We ran LAK on r²SCAN geometries on a Zn atom (bonded to 4 O; 3.47 Å from the defect) at an O vacancy holding one H (charge -1; as H on metal; the missing O was bonded to 2 In and 1 Zn; nearest metals In at 1.9 Å, In at 2.0 Å, In at 2.6 Å, Ga at 3.2 Å and Ga at 3.3 Å) in amorphous InGaZnO4 quenched at 270 K/ps (remark: such values missed their lab check; a learned potential made the glass; metals trap two of the electrons, and in HSE06 such forms are almost never as stable as charge +1; includes a lasting rearrangement of the glass) and found that its ⁶⁷Zn quadrupolar coupling constant C_Q is 25.6 MHz.

When the band of the O-H stretch of hydrogen-bonded OH bonded to Si (the higher in wavenumber of 2 such; one mode per cell) at the reacting site after the step O-H* + SiMe2(NMe2)2 → O-SiMe(NMe2)2* + CH4 on α-cristobalite SiO2(101) with 4.9 single silanols per nm² (1.6 nm² cell) is calculated with r²SCAN+rVV10 (remark: not checked against measurements; the product may have lower forms), the absolute IR intensity A per cell (E-field perpendicular to the surface) is 1.1 km/mol.